Computed values

tetragonal Sr4As2O (space group I4/mmm, #139), point defect La_Sr, site 4c at 0 0.5 0 | r2SCAN+rVV10 with HSE06 band edges | transition level below conduction band (+1/0): 0.01 eV
orthorhombic ordered Sr0.5Ca0.5Ge (space group Pmc2_1, #26), (001) slab, half a layer of Ca termination above Ge | r2SCAN | work function: 2.9 eV